Computed values

With r²SCAN, we obtain for Mn$_{3}$Ni$_{8}$ZnAl$_{4}$ (space group P4/mmm, no. 123) a maximum local magnetic moment of 3.67 μ_B, a magnetization of 0.91 T, an abs(P(E$_{F}$)) of 25 % and a lowest energy among non-FM spin configurations, referenced to FM of 20 meV per magnetic atom.